| Compound | Space group | Functional | Rigidity modulus [GPa] | Young's modulus [GPa] |
|---|---|---|---|---|
| hexagonal Zr2ZnC | #194 | r2SCAN | 44 | 116 |